Computed values

Task: estimate the r2SCAN+U result for manganese tantalum oxide (MnTaO4) in P-1.
Answer: vibrational free energy (50 K) 71 meV/atom, vibrational free energy (100 K) 70 meV/atom, vibrational free energy (200 K) 62 meV/atom, vibrational free energy (298 K) 47 meV/atom, vibrational free energy (600 K) -33 meV/atom and vibrational free energy (1000 K) -195 meV/atom

Q: What does r2SCAN give for yttrium rhenium oxide (Y3ReO7) in C2221?
A: The mean phonon frequency (Y) is 186 cm-1, the mean phonon frequency (Re) is 188 cm-1 and the mean phonon frequency (O) is 423 cm-1.

Task: estimate the r2SCAN result for Ba2(TeO2)(TeO3) in Pm (remark: signs depend on the cell's orientation).
Answer: piezoelectric strain coefficient (d11) -9.7 pC/N, piezoelectric strain coefficient (d12) 3.5 pC/N, piezoelectric strain coefficient (d13) 2.4 pC/N, piezoelectric strain coefficient (d15) -1.6 pC/N, piezoelectric strain coefficient (d24) 36.8 pC/N and piezoelectric strain coefficient (d26) -40.2 pC/N

Q: What does r2SCAN give for magnesium tin germanide (Mg6Sn2Ge) in P-3m1?
A: The highest polar longitudinal frequency is 275 cm-1.

Q: What does r2SCAN+rVV10 give for Al2SiTe in I-42d?
A: The highest mode slope is 8.9 cm-1/GPa, the highest mode Gruneisen parameter is 1.12, the least Gruneisen parameter of modes from 50 cm-1 is -1.6 and the bulk modulus is 60 GPa.

Q: What does r2SCAN+rVV10 give for C6H2NF5 in Cc (remark: without LO-TO splitting)?
A: The top optical phonon is 3672 cm-1.

Q: What does r2SCAN give for YNbO4 in P2/c?
A: The mean on site force constant (Y) is 213 N/m, the mean on site force constant (Nb) is 560 N/m and the mean on site force constant (O) is 220 N/m.

Q: What does r2SCAN+U give for zinc manganese fluoride (ZnMn3F8) in C222 (absolute temperature 300 K)?
A: The frequency below which heat is carried in 100 nm grains (50%) is 57 cm-1 and the frequency below which heat is carried in 100 nm grains (90%) is 165 cm-1.

Task: estimate the r2SCAN result for BaO7Si2Zn2 in Cmcm (absolute temperature 600 K).
Answer: frequency below which heat is carried in 100 nm grains (50%) 54 cm-1 and frequency below which heat is carried in 100 nm grains (90%) 176 cm-1

Task: estimate the r2SCAN and r2SCAN+rVV10 result for silver titanium selenide (Ag4TiSe4) in I-42m (remark: has imaginary modes).
Answer: electronic permittivity 7.85, refractive index 2.80, birefringence 0.056, reflectance below the gap 0.225, electronic polarisability 36.3 Å³ per formula unit and highest polar longitudinal frequency 315 cm-1

Task: estimate the HSE06 with spin–orbit coupling result for electrons in KMg(NH)(NH2) in Pnma.
Answer: Seebeck coefficient at 900 K (doping 1e+18 per cm³) -527 μV/K, Seebeck coefficient at 900 K (doping 1e+19 per cm³) -331 μV/K and Seebeck coefficient at 900 K (doping 1e+20 per cm³) -150 μV/K

Q: What does r2SCAN with spin–orbit coupling give for valence-band holes in Ag2CdGeTe4 in I-4 (remark: The undoped crystal's own electrons and holes change the coefficient by 10 μV/K or more up to 10¹⁸ per cm³ at 300 K, up to 10¹⁹ at 600 K and up to 10²⁰ at 900 K, and the second set's often at heavier doping and lower temperature too. Those values, of which some even have their sign reversed, hang on the gap, and on giving electrons and holes the same relaxation time. r2SCAN usually makes a gap too narrow. HSE06 gives these bands a gap of 0.61 eV)?
A: The highest power factor over relaxation time (300 K) is 5.2 ×10¹⁰ W/(m K² s), the highest power factor over relaxation time (600 K) is 16 ×10¹⁰ W/(m K² s) and the highest power factor over relaxation time (900 K) is 30 ×10¹⁰ W/(m K² s).